{"compound": "Ir3NiSi2", "space_group": "Pmc2_1, #26", "system": "gallium replacing silicon (next to 9 Ir and 1 Ni), site fraction 1/8", "method": "DFT-PBEsol", "density of states within about 0.4 eV of the Fermi level [states/eV per atom]": 0.588}
{"compound": "Ca2Co3O8", "space_group": "C2/m, #12", "method": "DFT-r2SCAN", "density of states within about 0.4 eV of the Fermi level [states/eV per atom]": 0.270, "spin polarisation near the Fermi level [%]": -96.56, "largest spin moment on one atom [μB]": 0.720}
{"compound": "Ti2Zr2MoC5", "space_group": "R3m", "method": "DFT-r2SCAN", "density of states within about 0.4 eV of the Fermi level [states/eV per atom]": 0.242}
{"compound": "ZrTaS2Te2", "space_group": "P3m1, #156", "system": "vanadium replacing tantalum, site fraction 1/4", "method": "r²SCAN+rVV10", "density of states within about 0.4 eV of the Fermi level [states/eV per atom]": 0.342, "spin polarisation near the Fermi level [%]": 11.40, "net spin moment of the cell [μB]": 3.056, "largest spin moment on one atom [μB]": 2.206}
{"compound": "Zr3TiAs4", "space_group": "P3m1", "method": "mBEEF", "density of states within about 0.4 eV of the Fermi level [states/eV per atom]": 0.401}
{"compound": "NiZnAs", "space_group": "F-43m", "method": "DFT-r2SCAN", "density of states within about 0.4 eV of the Fermi level [states/eV per atom]": 0.425}
{"compound": "TiCoNiCu", "space_group": "F-43m", "system": "Pt substituting for Ni, 1 in 8", "method": "mBEEF", "density of states within about 0.4 eV of the Fermi level [states/eV per atom]": 0.527}
{"compound": "Th3P4-type Pa3As4", "method": "DFT-HSE06", "density of states within about 0.4 eV of the Fermi level [states/eV per atom]": 0.920}
{"compound": "MgAgCu", "space_group": "P4/nmm", "method": "DFT-HSE06", "density of states within about 0.4 eV of the Fermi level [states/eV per atom]": 0.241}
{"compound": "CaIr2Ge2", "space_group": "I4/mmm, #139", "method": "mBEEF", "density of states within about 0.4 eV of the Fermi level [states/eV per atom]": 0.281}
{"compound": "YZnIn2", "space_group": "P4/mmm, #123", "method": "DFT-PBEsol", "density of states within about 0.4 eV of the Fermi level [states/eV per atom]": 0.363}
{"compound": "Zr3PtNiAuZn3", "space_group": "P3, #143", "system": "neutral gold antisite on the zinc site, 27-atom host supercell", "method": "DFT-HSE06", "density of states within about 0.4 eV of the Fermi level [states/eV per atom]": 0.493}
{"compound": "CaIn6Sn", "space_group": "P4/mmm", "system": "neutral Ca vacancy, 32-atom cell", "method": "DFT-r2SCAN", "remark": "doubtful", "density of states within about 0.4 eV of the Fermi level [states/eV per atom]": 0.415}
{"compound": "Ti3MoRu2", "space_group": "P4/mmm, #123", "system": "iron replacing ruthenium, site fraction 1/8", "method": "DFT-HSE06", "density of states within about 0.4 eV of the Fermi level [states/eV per atom]": 0.541}
{"compound": "rhombohedral Ni3C", "system": "nitrogen replacing carbon, site fraction 1/8", "method": "DFT-PBEsol", "density of states within about 0.4 eV of the Fermi level [states/eV per atom]": 0.636}
{"compound": "Sr3Pd4Sn7", "space_group": "P-1, #2", "system": "gold replacing palladium (5-fold site), site fraction 1/8", "method": "r²SCAN+SOC", "density of states within about 0.4 eV of the Fermi level [states/eV per atom]": 0.420}